Computed values

With DFT (r2SCAN), we obtain for a Zn atom (bonded to 4 O; 3.43 Å from the defect) at an O vacancy (charge +2; the missing O was bonded to 2 In and 1 Ga; nearest metals In at 2.5 Å, In at 2.6 Å, Ga at 2.6 Å, Ga at 3.2 Å and Zn at 3.2 Å) in amorphous InGaZnO4 (cooled at 3 K/ps) (remark: such values missed their lab check; a learned potential made the glass; the sign means little, as η is near 1) a ⁶⁷Zn quadrupole coupling constant (C_Q) of 20.9 MHz and an EFG asymmetry parameter η of 0.92.